Simulation summary

trigonal PtSeTe [P-3m1] was studied in PET-OMAD-S (machine-learned potential), where its formation energy equals -0.38 eV per atom.
Within revPBE+D3(BJ), a neutral H interstitial in t-Te (27-atom cell, chemical potentials of the pure elements) (remark: doubtful: it includes the strain energy of another functional's geometry) is found to have a formation energy of 1.11 eV.
Within DFT (LDA), monoclinic MoPtS<sub>3</sub>Se [Pm] (remark: doubtful: it includes the strain energy of another functional's geometry) is found to have a formation energy of -0.46 eV per atom.
A neutral B vacancy defect in hexagonal BP [P6<sub>3</sub>/mmc] (supercell of 48 atoms) was studied in LAK, where its net spin moment of the cell equals 3 μB and its largest spin moment on one atom equals 0.402 μB.
The (001) facet of β-MnB (t<sub>film</sub> = 4.1 Å) was studied in DFT-r2SCAN (remark: doubtful), where its work function equals 4.64 eV.
Within PET-OMat-S+D3(BJ) (machine-learned potential), S-site N (site 5 of 7) in trigonal W<sub>2</sub>Mo<sub>2</sub>S<sub>7</sub>Te [P3m1] (1 out of 21) is found to have a substitution energy of 1.92 eV.
Within DFT-PBE, tetragonal HfTaC<sub>2</sub> [P4/mmm] is found to have a density of states within about 0.2 eV of the Fermi level of 0.265 states/eV per atom and a mean Fermi velocity of 8.006 10⁵ m/s.
Within DFT-PBE, P-site Si in trigonal InGaPSb [P3m1] ((0001) biaxial strain ε<sub>∥</sub> = +2% (ordered-cell indexing), 25% Si) is found to have a density of states within about 0.4 eV of the Fermi level of 0.206 states/eV per atom.